MoSSe homobilayer with atomic sequence S-Mo-Se-Se-Mo-S from the bottom, on the sliding pathway from AbA BcB to AbA CaC, with -2% biaxial strain applied, stacking notation starts at the bottom, capitals mark anions / optB86b-vdW (remark: the same calculation in r2SCAN+rVV10 missed its lab check; sensitive to the choice of valence shells) / width of a shear stacking boundary according to the Frenkel-Kontorova model: 4.45 nm